Calculated properties

| crystal | symmetry | case | functional | remark | result |
|---|---|---|---|---|---|
| step with initial state cyclo[CCCHCHCH]* and final state CCHCHCHC* on Ir (100) | - | - | harmonic transition-state theory on r²SCAN+rVV10//rev-vdW-DF2 | the same calculation in rev-vdW-DF2 missed its lab check on barriers | log₁₀ of the forward rate constant kf (s⁻¹) at 200 °C 3.5; log₁₀ of the forward rate constant kf (s⁻¹) at 300 °C 5.4; log₁₀ of the forward rate constant kf (s⁻¹) at 400 °C 6.8; log10 kr (s⁻¹) for the reverse reaction at 300 °C 0.7 |
| zincite (zinc oxide) | - | sodium-sulfur pair (Na_Zn–S_O), charge 0, spin 1/2, about C3v symmetry, nucleus: O with 3 Zn at 1.91 to 1.94 Å and 1 Na at 2.13 Å, 3.44 Å from the atom with the most spin, mean of 3 alike | HSE06 | this charge is never the stable one | ¹⁷O A_iso -5.15 MHz; ¹⁷O anisotropic hfi parameter (A∥ − a)/2 -6.40 MHz; ¹⁷O nuclear quadrupole coupling e²Qq/h 3.72 MHz; ηQ 0.03; site spin magnetisation (Voronoi-cell integration) 0.037 electrons; site-projected net spin of s character (PAW sphere) 0.001 electrons |
| hydroxylated (-111) surface of monoclinic HfO2 with 2.3 terminal OH/nm² and 2.3 bridging OH/nm² | - | band of the bend of OH bonded to two Hf (the 2nd highest in wavenumber of 6 such; one mode per cell) at the reacting site after the step O-H* + TaCl5 → O-TaCl4* + HCl, cell area 1.3 nm² | r²SCAN+rVV10 | such values missed their lab check in r2SCAN+rVV10; the product may have lower forms | harmonic frequency 1021 cm⁻¹; harmonic frequency with H replaced by D 748 cm⁻¹ |
| reaction Rh(MeCp)(chd)* → Rh(cyclo[CH2CHCHCHCHCH])(MeCp)* + H* on Rh(211) precovered with 7.3 CO per nm² | - | 1.78 nm² cell, chd: 1,3-cyclohexadiene | harmonic transition-state theory on optB88-vdW//rev-vdW-DF2 | the same calculation in rev-vdW-DF2 missed its lab check on clean surfaces' barriers; the barrier may be too low, as DFT didn't follow the whole path; may be too fast, as any rise to the separated fragments isn't counted | log₁₀ of the forward rate constant kf (s⁻¹) at 200 °C 6.9; log₁₀ of the forward rate constant kf (s⁻¹) at 300 °C 8.1; log₁₀ of the forward rate constant kf (s⁻¹) at 400 °C 9.0; log10 of the reactive sticking coefficient at 300 °C, neglecting site blocking by the layer 0.0 |
| clean GaSb(110) | - | neutral Si atom on Sb's site, 1.58 nm² cell | r²SCAN+rVV10 | this method missed its lab check | segregation energy from the sixth atomic layer to the top atomic layer, negative if favourable 0.48 eV; segregation energy from the 6th to the 2nd atomic layer, negative if favorable 0.01 eV; subsurface segregation energy from layer 6 to layer 3, negative if favored 0.06 eV; segregation energy from the sixth to the fourth atomic layer, negative if favourable -0.01 eV |
| amorphous form of Ga2O3 | - | Ga atom (bonded to 4 O; 3.09 Å from the defect) at an O vacancy (charge +2; the missing O was bonded to 3 Ga; nearest metals Ga at 2.3 Å, Ga at 2.3 Å, Ga at 2.5 Å, Ga at 3.1 Å and Ga at 3.1 Å) | r2SCAN | not checked against measurements; a learned potential made the glass; without the cell's charged background, about 0.2 eV higher per unit of positive charge; with the core hole its sign may differ | Ga 1s BE shift (initial state only) vs. mean Ga BE of the defect-free film 0.20 eV; ΔEB(Ga 1s, initial state) with respect to the same site in the defect-free cell 0.31 eV |
| aqueous conversion of [Ge(C2H5NO2)(OH)(H2O)]⁺ (trigonal pyramidal, singlet, ligand bound by 1 carboxyl O, protonated at amine N) to [Ge(C2H4NO2)(H2O)]⁺ (trigonal pyramidal, singlet, ligand bound by 1 amine N and 1 carboxyl O) | - | balanced by liquid water; ligand, in any protonation state: glycinate | PBE0-D3(BJ)/SMD//B3LYP-D4 with no outer waters | not checked against measurements | standard Gibbs energy change (ΔG°, 25 °C) 4.6 kJ/mol |
| zinc-blende gallium arsenide | F-43m | silicon-tellurium pair (Si_As–Te_As), charge state 0 | r2SCAN | such values missed their lab check, which had only other elements; one k-point can split like atoms by about 0.3 eV | Ga 2p binding energy shift relative to defect-free bulk in the initial-state approximation (single atom 1.5 Å from the defect centre) -0.25 eV; initial-state EB(defective) − EB(pristine) for Ga 2p, averaged over 2 atoms 3.1 Å from the defect center -0.46 eV; initial-state EB(defective) − EB(pristine) for Ga 2p, averaged over 2 atoms 3.3 Å from the defect center 0.25 eV; Ga 2p binding energy shift relative to defect-free bulk in the initial-state approximation (single atom 4.2 Å from the defect centre) -0.51 eV; Ga 2p binding energy shift relative to defect-free bulk in the initial-state approximation (single atom 4.5 Å from the defect centre) 0.27 eV |
| α-cristobalite SiO2(101) with 4.9 single silanols per nm² | - | reaction O-Fe(iPr-amd)* + H2O + H2O → O-Fe(OH)* + HiPr-amd + H2O (co-reactant's ligand exchange; following O-H* + Fe(iPr-amd)2 → O-Fe(iPr-amd)* + HiPr-amd; the grafted Fe is bonded to one O and one OH of the surface; iPr-amd = N,N'-diisopropylacetamidinato), 1.63 nm² cell | transition-state theory on HSE06-D3(BJ)//r²SCAN+rVV10 | r2SCAN+rVV10 missed its lab check on barriers; the products lie above the transition state | log10 of the surface reaction rate constant in s⁻¹, starting from the adsorbed state, at 100 °C 10.0; log10 of the surface reaction rate constant in s⁻¹, starting from the adsorbed state, at 200 °C 10.3; log10 of the surface reaction rate constant in s⁻¹, starting from the adsorbed state, at 300 °C 10.6; log10 of the surface reaction rate constant in s⁻¹, starting from the adsorbed state, at 400 °C 10.8 |
| anatase (titanium dioxide) | - | titanium-site nickel (Ni_Ti), charge -1, spin 1/2, about D2d symmetry, nucleus: O with 1 Ni at 1.85 Å and 2 Ti at 1.95 Å, 1.85 Å from the atom with the most spin, mean of 2 alike | HSE06 | - | ¹⁷O A_iso -4.01 MHz; ¹⁷O anisotropic hfi parameter (A∥ − a)/2 6.47 MHz; ¹⁷O nuclear quadrupole coupling e²Qq/h -5.03 MHz; ηQ 0.85; site spin magnetisation (Voronoi-cell integration) -0.052 electrons; integrated p spin density inside the atomic PAW sphere -0.044 electrons |
| gas-phase dissociation LaCp2(SH)⁻ → LaCp2⁻ + SH | - | - | ωB97M-V//ωB97X-D3(BJ) | not checked against measurements; a ground state's spin is unsure; spin-contaminated | 0 K dissociation energy 4.26 eV |
| bixbyite In2O3 | Ia-3 | Mg on In's site, on the In site with 6 O neighbours at a mean 2.19 Å, net spin 1 μB at charge 0 and 0 μB at charge -1, in a metastable form at charge -1 | HSE06 + one-dimensional multiphonon theory | the same atoms are lower as another defect; the host also self-traps holes; from an extrapolated curve; near or past the s-wave limit, so it only shows fast capture; such values missed their lab check badly, and real capture can be far faster | σp(T = 300 K) for direct multiphonon capture of a hole at a defect of charge -1 2.3e-13 cm²; σp(T = 150 K) for direct multiphonon capture of a hole at a defect of charge -1 5.2e-13 cm²; σp(T = 450 K) for direct multiphonon capture of a hole at a defect of charge -1 1.3e-13 cm²; hole capture coefficient Cp at 300 K by direct multiphonon capture, initial charge state -1 1.2e-06 cm³/s; local Arrhenius activation energy of the cross-section for capturing a hole at charge -1, near 300 K -0.03 eV |
| amorphous 1:2:1 indium-gallium-zinc oxide | - | O atom (of a hydroxyl; neighbours Ga at 1.95 Å (which has 5 O), Zn at 1.97 Å (4 O); H at 0.990 Å; 0.99 Å from the defect) at interstitial H (charge +1; as a hydroxyl; nearest metals Zn at 2.2 Å, Zn at 2.6 Å, Ga at 2.7 Å, Ga at 2.8 Å and In at 2.9 Å), 1 eV smearing, energy calibration from the experimental ZnO peak position | r²SCAN with a full core hole | not checked against measurements; a learned potential made the glass | X-ray absorption cross-section σ at O K-edge peak 1 of 2 1.10 Mb; cross section at the 2nd of 2 maxima in the O K-edge NEXAFS 1.24 Mb |
| sapphire (alumina) | - | aluminum-site carbon (C_Al), spin-polarized, total moment 2 μB at charge state +3 and 1 μB at charge state +2 | HSE06 | from an extrapolated curve; such barriers missed their lab check, and real ones can be far lower | Marcus barrier for valence-band hole capture by the +2 charge state 0.19 eV |
| RuO(cymene) adsorbed on Ru(10-15) precovered with 8.9 O per nm² | - | 1.69 nm² cell, cymene: p-cymene | rev-vdW-DF2 | this method missed its lab check on clean surfaces; the layer rearranges into a higher form than its reference, and a lower one may exist; the layer has a lower arrangement that the search missed; the search may have missed a lower arrangement of the layer | E_form using solid Ru and CH4, H2O and H2 gases as references 7.27 eV |
| rhombohedral indium gallium zinc oxide (ZnInGaO4) | R3m | zinc-site platinum (Pt_Zn), ordered structure, charge state +2, 2 unpaired electrons, free-carrier scattering neglected, defect concentration 1 × 10²⁰ cm⁻³ | r²SCAN + T-matrix and Boltzmann transport | this method missed its lab check on dopants that give free carriers; the defect's scattering is probably a little low; leaves out scattering by the defect's spin or reorientation; the real, disordered material conducts heat much less well | average phonon-defect scattering rate at 0.5 THz due to force-constant changes only 0.29 ns⁻¹; average phonon-defect scattering rate at 1 THz due to force-constant changes only 9.8 ns⁻¹; average phonon-defect scattering rate at 1.5 THz due to force-constant changes only 280 ns⁻¹ |
| diamond-cubic germanium | - | gallium-nitrogen pair (Ga_Ge–N_Ge), at the experimental lattice parameters, charge state 0, C_3v symmetry | HSE06 | - | average N–Ge bond length (3 bonds of the defect N, 64-site supercell, single k-point) 2.083 angstrom |
| gaseous Si2H4 | - | name: disilene | binary-encounter-Bethe (BEB) theory on G0W0 levels//ωB97X-D3(BJ) | this method missed its lab check | maximum total electron-impact ionization cross section 9.68 Å² |
| 5-layer stack of H-MoTe2 in AbA BcB AbA CaC AbA stacking | - | stacking sequence read from the bottom up, capital letters denote anions | HSE06 on r²SCAN+rVV10 geometries | not checked against measurements | change in average atomic-site electrostatic potential from layer 1 to layer 2 (numbered from the bottom up) -40.7 mV; change in average atomic-site electrostatic potential from layer 2 to layer 3 (numbered from the bottom up) 50.8 mV; change in average atomic-site electrostatic potential from layer 3 to layer 4 (numbered from the bottom up) 51.3 mV; change in average atomic-site electrostatic potential from layer 4 to layer 5 (numbered from the bottom up) -57.3 mV |
| bare Au(111) | - | ordered monolayer of the amine C8H19N (R-NH2 → RNH2*, R = octyl), 3.92 molecules per nm², 2 per cell | optB88-vdW on rev-vdW-DF2 geometries | not checked against measurements; without the herringbone reconstruction; not every molecule is bonded to the surface | per-molecule reaction energy ΔEr (from the uncoated surface and gaseous reactant, ΔEr < 0 favorable) -1.46 eV |
| gas-phase dissociative ionization e⁻ + Si(OMe)3(dmp) → Si(OMe)3⁺ + dmp + 2 e⁻ | - | dmp: 3-dimethylaminopropyl | r²SCAN-D4//ωB97X-D3(BJ) | not checked against measurements | Eth (thermochemical, 0 K) 9.87 eV |
| amorphous 2:3:1 indium-gallium-zinc oxide | - | H atom (neighbours Ga at 1.63 Å (which has 3 O), In at 1.96 Å (4 O); nearest O at 2.59 and 2.60 Å) at interstitial H (charge -1; as H on metal; nearest metals Ga at 1.6 Å, In at 2.0 Å, Zn at 3.0 Å, Ga at 3.1 Å and In at 3.5 Å) | LAK on r²SCAN geometries | such values missed their lab check, which had only other elements; a learned potential made the glass; usually not the lowest form at this charge; includes a lasting rearrangement of the glass | ²H quadrupole coupling constant C_Q 0.073 MHz; asymmetry parameter η of the electric field gradient tensor 0.31 |
| SiH3Cl* → SiH3* + Cl* on Co/Si-terminated CoSi(100) with 8.5 Cl per nm² already adsorbed | - | surface cell area 1.17 nm² | rev-vdW-DF2 | not checked against measurements; the surface itself rearranges; an adsorbed state may be short-lived; the layer rearranges into a higher form than its reference, and a lower one may exist | reaction energy with each species adsorbed separately 1.32 eV |
| vacuum-separated HfO2 (010) slab containing 6 cation planes and constructed from the non-centrosymmetric orthorhombic structure (space group Pca2_1) | - | polar axis c, 2×1 cell, bare, doped with 2 Al for Hf and 1 O vacancy per 53 Å² cell, dopants in the second cation layer at the face with the higher vacuum level before doping | r²SCAN on r²SCAN+rVV10 geometries | not checked against measurements | solution energy relative to corundum and monoclinic HfO2 0.463 eV per Al; doping-induced shift in the vacuum-level offset (high-E_vac side minus low-E_vac side, as assigned before doping) -0.39 eV |